Simulation summary

When monoclinic magnesium platinum silicide (Mg4Pt4Si3) (C2/c) is calculated with r²SCAN, the density of states at the Fermi level is 0.18 per eV per atom.

When tetragonal strontium magnesium zinc silicide (SrMg2ZnSi) (I4mm) is calculated with r²SCAN, the ρλ product along the least favorable axis is 24.5 ×10⁻¹⁶ Ω m².

When orthorhombic ordered HfSe1.5S0.5 (Pmn21) is calculated with r2SCAN+rVV10, the Hf–S nearest-neighbor distance is 2.54 angstrom and the Hf–Se nearest-neighbor distance is 2.66 angstrom.

We ran r²SCAN on tetragonal ordered MnGa0.5Al0.5 (P4/mmm) and found that its 3d-projected local density of states at the Fermi level per eV per manganese atom is 0.41, its 4s-projected local density of states at the Fermi level per eV per gallium atom is 0.007, its 4p-projected local density of states at the Fermi level per eV per gallium atom is 0.20 and its 3p-projected local density of states at the Fermi level per eV per aluminum atom is 0.20.